First-principles data

When the reaction WF6 → WF5* + F* (dissociative adsorption) on bare Ge(100) showing the p(2×2) buckled-dimer structure (1.28 nm² simulation cell) is calculated with r2SCAN+rVV10, the zero-point vibrational energy (ZPVE) correction to the adsorption energy of the reactant before it reacts is 0.02 eV and the difference in zero-point energy between the product and the separated reactants (product minus reactants) is 0.01 eV.
When the reaction (O)2SiHCl* + H2O → (O)2SiH(OH)* + HCl (co-reactant's ligand exchange; following O-H* + SiHCl3 → O-SiHCl2* + HCl and then O-H* + O-SiHCl2* → (O)2SiHCl* + HCl; the grafted Si is bonded to two O of the surface) on amorphous SiO2 with 4.1 OH per nm² (1.45 nm² cell) is calculated with r2SCAN+rVV10 (remark: one patch of a glass that a learned potential made), the ΔZPE of adsorption prior to reaction is 0.09 eV and the zero-point contribution to the reaction energy, with reactants and products each at infinite separation is -0.04 eV.
When the reaction O-H* + AlHMe2 → O-AlMe2* + H2 (first ligand exchange) on hydroxylated α-Al2O3(0001), with 15.3 bridging OH per nm² (1.37 nm² cell) is calculated with r2SCAN+rVV10, the ΔZPE of adsorption prior to reaction is 0.08 eV.
When the reaction N-H* + SiCl4 → N-SiCl3* + HCl (first ligand exchange) on AlN(10-10) fully covered by NH$_2$ on the top Al sites and H on the top N sites, one per site (0.93 nm² simulation cell) is calculated with r2SCAN+rVV10, the zero-point vibrational energy (ZPVE) correction to the adsorption energy of the reactant before it reacts is 0.09 eV and the ΔE$_{ZPE}$ of the overall reaction, from separated reactants to separated products is -0.11 eV.
When the reaction O-H* + SiH2(NEt2)2 → O-SiH2(NEt2)* + HNEt2 (first ligand exchange) on hydroxylated bixbyite In2O3(111), with 3.4 bridging OH per nm² (1.78 nm² cell) is calculated with r2SCAN+rVV10 (remark: a more strongly bound state lies off this path), the zero-point vibrational energy (ZPVE) correction to the adsorption energy of the reactant before it reacts is 0.05 eV.
We ran r2SCAN+rVV10 on the reaction N-SiH2Cl* + N → N-SiHCl* + NH (hydrogen abstraction by a radical; following N-H* + SiH2Cl2 → N-SiH2Cl* + HCl; the grafted Si is bonded to one NH of the surface) on β-Si$_3$N$_4$(0001) surface with 6.0 NH$_2$/nm² and 6.0 NH/nm² (computational cell spanning 1.50 nm^2) (remark: no other adsorption site was searched) and found that its ΔZPE of adsorption prior to reaction is 0.01 eV.
When the reaction N2H4(g) + Cl* → N2H3* + HCl(g) (exchange with a surface group; the molecule's H atom bonds to the surface group's Cl atom, and the rest of the molecule stays on the surface) at a surface Ga atom on otherwise clean GaN(11-20) (a neighbouring N bears H, 1.14 nm² cell) is calculated with r2SCAN+rVV10, the ΔZPE of adsorption prior to reaction is 0.10 eV and the zero-point contribution to the reaction energy, with reactants and products each at infinite separation is -0.14 eV.
We ran r2SCAN+rVV10 on the reaction SiH3Cl(g) → SiH3* + Cl* (dissociative adsorption) at the two atoms of one dimer (bare Si and bare Si) on otherwise H-covered cubic SiC(001)-2×1 (3C polytype) (1.52 nm² simulation cell) and found that its zero-point vibrational energy (ZPVE) correction to the adsorption energy of the reactant before it reacts is 0.04 eV and its difference in zero-point energy between the product and the separated reactants (product minus reactants) is 0.07 eV.
We ran r2SCAN+rVV10 on the ligand transfer F* + SiCl4 → Cl* + SiFCl3, which hands Cl to a top Zr atom (originally bonded to 5 F and 3 O; already with 2 Cl in place of as many F) on surface-fluorinated monoclinic ZrO$_2$(-111) (F coverage: 18.0 atoms/nm²) (in-plane supercell area: 1.33 nm2) (remark: the starting surface has a lower form; the surface is metastable, as it has a lower form) and found that its ΔZPE_ads (before reaction) is 0.01 eV and its zero-point contribution to the reaction energy with reactants and products both at infinite separation is 0.01 eV.
We ran r2SCAN+rVV10 on the reaction TiCl4 → TiCl3* + Cl* (dissociative adsorption) on W(110) with a 0.5 ML p(2×1) O overlayer in threefold hollow sites (1.13 nm² simulation cell) and found that its zero-point vibrational energy (ZPVE) correction to the adsorption energy of the reactant before it reacts is 0.01 eV and its difference in zero-point energy between the product and the separated reactants (product minus reactants) is 0.03 eV.
We ran r2SCAN+rVV10 on the reaction SiCl4 → SiCl3* + Cl* (dissociative adsorption) on bare monoclinic HfO2(-111) (1.31 nm² cell) and found that its zero-point vibrational energy (ZPVE) correction to the adsorption energy of the reactant before it reacts is 0.03 eV and its difference in zero-point energy between the product and the separated reactants (product minus reactants) is 0.03 eV.
When the etch step (*Ge)2(*SiH)Ge• + HBr(g) → (*Ge)2(*SiH)GeBr + H(g) (the dangling bond taking Br from HBr) on Si0.5Ge0.5(100)-(2×1), with one H on each dimer atom (1.22 nm² cell) is calculated with r2SCAN+rVV10 (remark: one random arrangement of the alloy), the zero-point vibrational energy (ZPVE) correction to the pre-reaction adsorption energy is 0 eV and the ZPE contribution to the overall reaction energy (reactants and products both separated) is -0.14 eV.
We ran r2SCAN+rVV10 on the reaction TiCl4 → TiCl3* + Cl* (dissociative adsorption) on clean Re(0001) (1.05 nm² simulation cell) and found that its zero-point vibrational energy (ZPVE) correction to the adsorption energy of the reactant before it reacts is 0.01 eV.
When the ligand transfer F* + TiCl4 → Cl* + TiFCl3, which hands Cl to the added Zr atom (originally bonded to 6 F; already with 1 Cl in place of as many F) on β-phase ZrF$_4$(100) with a single added ZrF$_4$ unit (in-plane supercell area: 1.54 nm2) is calculated with r2SCAN+rVV10, the ΔZPE_ads (before reaction) is 0.04 eV and the zero-point contribution to the reaction energy with reactants and products both at infinite separation is 0.00 eV.
When the reaction H2Se(g) → SeH* + H* (dissociative adsorption; SeH goes to the Si adatom and H to the Si rest atom) at an adatom and the nearest rest atom (bare Si and bare Si) on clean Si(111)-2×2 with adatoms (1.54 nm² cell) is calculated with r2SCAN+rVV10 (remark: its electronic state is in doubt; the surface has already gained unpaired spins), the zero-point vibrational energy (ZPVE) correction to the adsorption energy of the reactant before it reacts is 0.07 eV.